Formula; Symmetry; Case; Functional; Remark; Result
Ga2Al2B3As7; I-4m2; -; PET-OMat-S (machine-learned potential); -; "shear modulus (Hill average) 52.41 GPa; Young's modulus (Hill average) 130.2 GPa; elastic constant C11 156.6 GPa; elastic constant C12 30.95 GPa; elastic constant C13 58.94 GPa; elastic constant C33 148.2 GPa"
MnRhPtAl; F-43m; (110) face, 8.6 Å thick film; WC; doubtful: it includes the strain energy of another functional's geometry; surface energy 1.78 J/m2
PtAl4Ge; P4/mmm; (101) face, 13.8 Å thick film; r2SCAN+SOC; doubtful: it includes the strain energy of another functional's geometry; surface energy 0.97 J/m2
Cu4Zn5; I4/mmm; (110) face, 11.2 Å thick film; DFT (PBEsol); -; calculated band gap 0.00 eV
TaWCo4; P6_3mc; (10-10) face, 8.1 Å thick film; DFT (r2SCAN); -; density of states within about 0.2 eV of the Fermi level 1.339 states/eV per atom
HgZn3SSe3; P1; -; hybrid DFT (HSE06); -; "calculated widest gap near the Fermi level 1.544 eV; calculated gap between filled and empty levels 1.544 eV"
ZnNbF6; R-3; -; DFT (PBEsol); without LO-TO splitting; highest zone-center phonon frequency 606 cm-1
In3AlAs3Sb; Pmm2; neutral In-site vacancy (next to 3 As and 1 Sb), 32-atom host supercell, chemical potentials taken from the elemental phases; MACE-MPA-0 (machine-learned potential); -; formation energy 1.64 eV
AgIn5; -; (110) film, about 9 Å thick, with Cd for the outermost In; hybrid DFT (HSE06); doubtful; density of states within about 0.2 eV of the Fermi level 0.341 states/eV per atom
FePdMnNi; C2/m; -; DFT (r2SCAN); -; "density of states within about 0.4 eV of the Fermi level 0.770 states/eV per atom; spin polarisation near the Fermi level -30.27 %; largest spin moment on one atom 3.422 μB"
Ta6VMo5C2N6; Cm; close dopant pair; DFT (r2SCAN); doubtful: the reference from which the result counts may be unsound; interaction energy of the pair (negative for attraction) -0.742 eV
KAuCdS2; P2/c; (010) surface, 21.4 Å film; DFT (PBEsol); -; ionization energy 4.91 eV
Co2PtNi8; C2/m; (100) face, 6.1 Å thick film; hybrid DFT (HSE06); doubtful: the cells may be in different spin or electronic states, so their differences needn't come from the stated change; "density of states within about 0.2 eV of the Fermi level 0.209 states/eV per atom; spin polarisation near the Fermi level -22.18 %; largest spin moment on one atom 2.103 μB"
PbSnSTe; P-1; neutral H in an interstitial position, 32-atom host supercell, chemical potentials taken from the elemental phases; PET-OMAD-S (machine-learned potential); -; formation energy 0.77 eV
Rb4CdP2; R-3m; -; PBEsol+D3(BJ); -; bulk modulus 21 GPa
Cu3In2; P-3m1; (0001) face, 21.5 Å thick film; DFT (PBEsol); -; work function 4.07 eV
Ni2CoRu3Si4; P2/m; -; DFT (r2SCAN); -; volume 13.0 Å³/atom
HfCoZn; P21/m; -; DFT (PBEsol); -; density of states within about 0.4 eV of the Fermi level 0.565 states/eV per atom
Ir2In3; P-3m1; (0001) face, 16.5 Å thick film; v2-sregTM; -; density of states within about 0.2 eV of the Fermi level 0.531 states/eV per atom
FeCo8; I4/mmm; (100) face, 7.4 Å thick film; DFT (PBEsol); -; "mean distance to the nearest neighbour 2.359 Å; distance between the film's outermost nuclei 5.926 Å; shortest distance between two atoms 2.328 Å"
W3Mo3Al2; R32; neutral Mo vacancy, 32-atom cell; rSCAN; -; density of states within about 0.4 eV of the Fermi level 0.476 states/eV per atom
orthorhombic SiS2; Ibam; Fe substituting for Si, 1 in 16; DSH; doubtful; calculated widest gap near the Fermi level 3.053 eV
InGa4PSb4; R3m; neutral Ga interstitial, 30-atom cell, from the pure elements; r2SCAN-L; doubtful: it includes the strain energy of another functional's geometry; formation energy 1.78 eV
Zn3As2O8; P-1; -; SCAN+rVV10; doubtful: it includes the strain energy of another functional's geometry; formation energy -1.57 eV/atom